Computed values

Formula  Space group  Case  Method  Remark  Result
a-In-Zn-O (cation ratio In:Zn = 5:1)  -  O atom (neighbours In at 2.10 Å (which has 5 O), In at 2.12 Å (5 O), In at 2.30 Å (6 O), In at 2.31 Å (5 O); 2.43 Å from the defect) at an O vacancy (charge 0; the missing O was bonded to 4 In; nearest metals In at 1.9 Å, In at 2.3 Å, In at 2.5 Å, In at 2.7 Å and Zn at 3.1 Å)  LAK ΔSCF on r²SCAN geometries  not checked against measurements; a learned potential made the glass; it may ionize in a larger cell  core-level O 1s binding-energy shift (relative to its element's mean in the defect-free film) 0.03 eV
H-decorated O vacancy near the interface of amorphous HfO2 on amorphous Al2O3  -  1.9 Å into the amorphous Al2O3 from interface 1  DFT-HSE06  one site in one model; a metastable level; the passivant doesn't stay bonded at the defect; this method missed its lab check  transition level above valence band of amorphous HfO2 (+3/+2) 4.66 eV; transition level above valence band of amorphous HfO2 (+2/+1) 1.26 eV
short-circuited Pt(111)/wurtzite AlN(0001)/Pt(111) capacitor  -  8 cation planes thick, fcc Pt strained to fit the film, single domain, with 1/3 F added for each outermost cation at its top interface, polarized toward the top interface  r²SCAN+rVV10  the same calculation in HSE06 missed its lab check; an electrode reconstructed  electron barrier (interface that the polarization points away from) 3.45 eV; electron barrier (interface that the polarization points toward) 2.85 eV; hole barrier (interface that the polarization points away from) 1.46 eV; hole barrier (interface that the polarization points toward) 2.06 eV
N(CH3)2 adsorbed on Al-terminated D023-ZrAl3(110)  -  -  optB88-vdW//rev-vdW-DF2  the same calculation in rev-vdW-DF2 missed its lab check  formation energy (against CH4(g), NH3(g) and H2(g)) 0.18 eV
4H-SiC  -  interstitial carbon adjacent to a titanium atom occupying a silicon lattice site, 4H polytype, charge -1, spin 1/2, on the quasi-cubic site of Si, about Cs symmetry, nucleus: C with 4 Si at 1.83 to 1.90 Å, 2.61 Å from the atom with the most spin, mean of 2 alike  DFT-HSE06  -  isotropic ¹³C hyperfine coupling a 23.9 MHz; axial ¹³C hyperfine coupling b (A∥ = a + 2b) 2.33 MHz; net spin on the atom (in its Voronoi cell) 0.024 electrons; net s spin on the atom (in its PAW sphere) 0.004 electrons; net p spin on the atom (in its PAW sphere) 0.010 electrons
bare tetragonal SrTiO3(001), SrO-ended  -  ordered monolayer of the thiol C6H6S (R-SH → RS* + H*, R = phenyl, H* on a surface anion), 2.2 molecules per nm², 2 per cell  r²SCAN+rVV10 on rev-vdW-DF2 geometries  this kind of calculation missed its lab check; such changes were mostly too negative  change in work function on coating (the step in the vacuum level, with no band bending) 2.46 eV
Ga-doped InP (F-43m, 6.1×10²⁰ cm⁻³, 3.12% of In sites substituted)  -  periodic array of neutral dopants, at the undoped r2SCAN+rVV10 lattice, no spin-orbit coupling  HSE06 on r²SCAN geometries  not checked against measurements  shift of the valence band edge on doping (aligned at the host's cores) -0.007 eV; spectral weight kept by the valence band edge 99 %; share of the valence band edge on Ga 0.5 %; shift of the conduction band edge on doping (aligned at the host's cores) -0.029 eV; spectral weight kept by the conduction band edge 99 %; share of the conduction band edge on Ga 2.0 %
bond scission of adsorbed CHCF2 that gives CCF2* and H* on rhodium (100)  -  -  rev-vdW-DF2  not checked against measurements  reaction energy (each species adsorbed separately) -0.46 eV
solid Y(phen)(acac)3  -  molecular crystal, space group P21/c, 4 formula units per primitive cell, hypothetical packing copied from the Er analogue  rev-vdW-DF2  this method missed its lab check on differences between like compounds; this functional's sublimation energies depend on the pseudopotentials  static sublimation energy (no vibrations) 192.5 kJ/mol; sublimation enthalpy at 298 K (estimated as the static energy minus 2RT) 187.6 kJ/mol; energy to separate the crystal into unrelaxed molecules 205.9 kJ/mol; energy change of a free molecule on relaxing from its shape in the crystal -13.4 kJ/mol
precursor complex for the gas-phase Nb(CH3)3Cl2 + SiF2 → Nb(SiClF2)(CH3)3Cl insertion  -  singlet  r²SCAN-D4//ωB97X-D3(BJ)  not checked against measurements  enthalpy at 298 K relative to the separated reactants -21.7 kJ/mol
reaction of SnF3–OSn(OH)3 (model compound for SnO2) with HF and the H3O⁺ ion that cleaves the Sn–O linkage in water  -  3 further explicit waters, etchant at 1 mol/L, its parts already together, a path on which the metal first binds the new group  LC-ωPBE-D3(BJ)/SMD//B3LYP-D4  this method missed its lab check; a structure keeps a stray imaginary mode; includes the metal's uptake of water; the metal may hold too few waters; forms with a further bridge, which can be much lower, were left out  Gibbs energy of the product complex relative to the separated reactants (25 °C) -172.9 kJ/mol
In2O3(111) (bixbyite, clean surface)  -  surface In atom (bonded to 4 O, and to F of the adsorbate; 1.0 Å below the adsorbate-free surface's top heavy atom) beside reacted F2 (split into 2 × F (on In)), coverage 0.56 per nm²  HSE06 ΔSCF on r²SCAN+rVV10 geometries  its lab check passed, but had no case like this; its calibration, in a metal, may not carry over; other products may be lower  core-level In 3d5/2 binding energy (from the vacuum level of the adsorbate-free surface, calibrated to one measured line) 450.32 eV
extra Mo atom in amorphous SiOₓ with x = 1.75  -  charge 0, mean over cells' lowest sites  PBEsol on r²SCAN geometries  not checked against measurements; the glass is a bond-switching model  solution energy (against bulk Mo) 5.37 eV; solution energy (against a free Mo atom) -1.75 eV
aqueous-phase rupture of the Si–O linkage in Si(OSiH3)3-OSiH3, a cluster mimicking SiO2, by a pair of HF molecules  -  3 further explicit waters, etchant at 1 mol/L, its parts already together, associative path  ωB97M-V/SMD//B3LYP-D4  this method missed its lab check  gas-phase electronic part of the Gibbs energy barrier at 25 °C 2.3 kJ/mol; continuum solvation part of the Gibbs energy barrier at 25 °C -16.2 kJ/mol; zero-point part of the Gibbs energy barrier at 25 °C 11.5 kJ/mol; thermal enthalpy part of the Gibbs energy barrier at 25 °C -4.5 kJ/mol; entropic (-TΔS) part of the Gibbs energy barrier at 25 °C 73.1 kJ/mol
monoclinic HfO2  P21/c  yttrium atom occupying a hafnium lattice site adjacent to an indium atom occupying a hafnium lattice site, charge -1, spin 1/2, about C1 symmetry, nucleus: In with 7 O at 2.08 to 2.50 Å, part of the defect, 2.5 Å from the atom with the most spin  DFT-HSE06  this charge is never the stable one; the isotropic part lacks core polarization  principal ¹¹⁵In hyperfine value (smallest in size) -113 MHz; principal ¹¹⁵In hyperfine value (middle in size) -118 MHz; principal ¹¹⁵In hyperfine value (largest in size) -121 MHz
clean (110) surface of tantalum  -  surface Ta atom (bonded to 14 Ta, and to N of the adsorbate; 2.2 Å below the adsorbate-free surface's top heavy atom) beside adsorbed atomic N, coverage 0.81 per nm²  PBEsol ΔSCF on r²SCAN+rVV10 geometries  -  core-level Ta 4f7/2 binding energy (from the Fermi level, calibrated to one measured line) 21.98 eV; core-level Ta 4f7/2 binding-energy shift (relative to the substrate's own line) 0.42 eV
V_O near the a-La2O3/a-HfO2 interface  -  4.9 Å into the amorphous La2O3 from interface 1, at a site bonded to 4 La  DFT-r2SCAN  one site in one model; a lower electronic state wasn't relaxed; the defect moves or rebonds away from this site; not converged with the cell's size; a lower structure may be missing; the same calculation in HSE06 missed its lab check  effective correlation energy U (charge +1) 0.65 eV
SiCl4(ads) on NbSi2(10-12) (Si-term., 3.3 N(CH3)2/nm² preadsorbed)  -  1.53 nm² cell  RPBE//rev-vdW-DF2  the same calculation in rev-vdW-DF2 missed its lab check on clean surfaces; the search may have missed a lower arrangement of the layer  adsorption energy (negative if bound) 0.31 eV; change in adsorption energy from the clean surface (positive if weaker) 0.09 eV
bare AlN(10-10)  -  C atom (in C4H12N2Sn; bonded to 3 H and N; C-N 1.44 Å; one of 2 alike) of reacted Sn(NMe2)4 (split into C4H12N2Sn (on Al and N), C2H6N (on Al and N) and C2H6N (on Al)), coverage 0.59 per nm²  PBEsol ΔSCF on r²SCAN+rVV10 geometries  its lab check passed, but had no case like this; other products may be lower  core-level C 1s binding energy (from the vacuum level of the adsorbate-free surface, calibrated to one measured line) 289.69 eV
lone Zr adatom at a step of Cu(100) whose edge runs along a close-packed row  -  -  RPBE  the same calculation in r2SCAN+rVV10 missed its lab check on barriers; the adatom is metastable, as it's lower once it enters or rearranges the surface  hopping barrier along the step's foot 0.277 eV; barrier for descending the step by a hop, from its upper edge 1.204 eV; barrier for descending the step by exchange, from its upper edge 0.189 eV
MgAl2O4 spinel  Fd-3m  bromine atom occupying an oxygen lattice site  DFT-r2SCAN  -  Bader charge of the Br atom (defect charge +2) -0.63 e; Bader charge of the Br atom (defect charge +1) -0.87 e
diffusion of the interstitial C along the (112)[1-10] symmetric tilt grain boundary in θ-CuAl2  -  -  DFT-r2SCAN  not checked against measurements; some host atoms leave their sites in the lowest form  migration barrier (along [1-10]) 1.54 eV; migration barrier (along [11-1]) 1.54 eV; migration barrier in the easiest direction minus the bulk's 0.69 eV; migration barrier in the easiest direction minus the bulk's, plus the segregation energy 0.40 eV
a-Ga-Zn-O (cation ratio Ga:Zn = 2:1)  -  Ga atom (with a share of the trapped electrons; neighbours O at 1.92, 2.02 and 2.03 Å; nearest metal Zn at 2.49 Å; 3.87 Å from the defect) at an O vacancy holding one H (charge -1; as H on metal; the missing O was bonded to 2 Ga and 1 Zn; nearest metals Ga at 1.7 Å, Zn at 2.0 Å, Ga at 2.5 Å, Zn at 3.0 Å and Ga at 3.1 Å)  HSE06 on r²SCAN geometries  such values missed their lab check; a learned potential made the glass; metals trap two of the electrons  quadrupole coupling C_Q of ⁷¹Ga -33.1 MHz; field-gradient asymmetry η 0.51
reactant complex of the gas-phase silylation Co(tmeda)Cl2 + SiHCl3 → Co(SiCl3)(tmeda)Cl + HCl  -  quartet; tmeda: tetramethylethylenediamine  ωB97X-D3(BJ)  -  H-Cl distance (bond that the reaction forms) 2.96 Å; H-Cl Mayer bond order (bond that the reaction forms) 0.00
CH3CH2OH(ads) → CH3CHOH(ads) + H(ads) on Ru(0001) at an O precoverage of 9.8 nm⁻²  -  1.02 nm² cell  rev-vdW-DF2  the barrier may be too high, as the path starts above the reactants' lowest state  C-H distance in the transition state (breaking bond) 1.79 Å; magnitude of the transition state's imaginary frequency (rigid slab) 700 cm-1; net Bader charge on the adsorbate in the transition state 0.11 e; zero-point correction to the forward barrier -0.18 eV
gas-phase ligand exchange Mo((CH3)3CN)2(N(CH3)2)2 + SiH2Cl2 → Mo((CH3)3CN)2(N(CH3)2)Cl + SiH2ClN(CH3)2  -  -  transition-state theory with Eckart tunneling on ωB97M-V//ωB97X-D3(BJ)  not checked against measurements; overstated, as the saddle lies below the reactants  log10 of the rate constant in cm³ molecule⁻¹ s⁻¹ (100 °C, high-pressure limit) -17.8; log10 of the rate constant in cm³ molecule⁻¹ s⁻¹ (200 °C, high-pressure limit) -17.8; log10 of the rate constant in cm³ molecule⁻¹ s⁻¹ (300 °C, high-pressure limit) -17.7; log10 of the rate constant in cm³ molecule⁻¹ s⁻¹ (400 °C, high-pressure limit) -17.6
cubic Y2O3  Ia-3  Zn on Y's site, charge +1, spin 1, on the Y site with 6 O at a mean 2.28 Å, about C2 symmetry, nucleus: Y with 6 O at 2.21 to 2.34 Å, 2.34 Å from the atom with the most spin, mean of 2 alike  PBEsol on HSE06 geometries  a lower, rearranged state exists; the isotropic part lacks core polarization  isotropic ⁸⁹Y hyperfine coupling a 2.34 MHz; axial ⁸⁹Y hyperfine coupling b (A∥ = a + 2b) -0.06 MHz
GaN(0001), with OH on three in four of the top Ga atoms and H2O on the rest, after adsorbing 1.9 HCl per nm²  -  1.05 nm² cell  rev-vdW-DF2//r²SCAN+rVV10  a rebuilt layer, which a real surface needn't reach; the polar slab has an unscreened field; the starting surface has a lower form  shift of the vacuum level from the unmodified surface (against the potential deep in the slab) 0.40 eV
near-interface O vacancy in Al2O3/4H-SiC(0001)  -  0.8 Å into the amorphous Al2O3 from interface 1, the Si face, (0001), of 4H-SiC against Al2O3  HISS  one site in one model; a metastable level in HSE06; a lower structure may be missing; the same calculation in HSE06 missed its lab check  transition level above valence band of 4H-SiC (+2/+1) 1.58 eV
an extra Mo atom in amorphous Ti37Al27C36  -  relaxed from the largest voids, mean over sites  RPBE on r²SCAN geometries  the same calculation in r2SCAN missed its lab check; a learned potential made the glass; an estimate, as the glass settled further at some sites; single hops understate the barrier to diffusion  solution energy at the easiest hop's saddle (against bulk Mo) 1.88 eV
amorphous InGaZnO_x (In/Ga/Zn molar ratio 1/3/2)  -  Zn atom (neighbours O at 2.03 and 2.11 Å; H at 1.58 Å; nearest metal Zn at 2.48 Å; 1.58 Å from the defect) at an O vacancy with one H 2.6 Å away (charge -1; as H on metal; the missing O was bonded to 1 Ga and 3 Zn; the metals nearest to the vacant site are Ga at 1.5 Å, Zn at 1.7 Å, Zn at 1.8 Å, Zn at 3.0 Å and Ga at 3.3 Å)  DFT-r2SCAN  not checked against measurements; a learned potential made the glass; metals trap two of the electrons, and in HSE06 such forms are almost never as stable as charge +1; without the cell's charged background, about 0.2 eV higher per unit of positive charge; with the core hole its sign may differ  initial-state Zn 1s binding-energy shift (relative to its element's mean in the defect-free film) 1.22 eV; initial-state Zn 1s binding-energy shift (relative to the same atom without the defect) 0.56 eV
low-density amorphous structure of InGaZnO4 at 5.53 grams per cubic centimetre  -  H atom (neighbours In at 1.68 Å (which has 3 O); nearest O at 2.36 and 2.58 Å) at an O vacancy with one H 2.4 Å away (charge 0; as H on metal; the missing O was bonded to 2 In and 1 Zn; the metals nearest to the vacant site are In at 1.9 Å, In at 2.3 Å, Zn at 2.4 Å, In at 3.2 Å and Zn at 3.3 Å)  DFT-r2SCAN  not checked against measurements; a learned potential made the glass; this form is never the stable one in HSE06  isotropic ¹H hyperfine coupling 74.8 MHz; principal ¹H hyperfine value (smallest in size) 73.5 MHz; principal ¹H hyperfine value (middle in size) 73.6 MHz; principal ¹H hyperfine value (largest in size) 77.3 MHz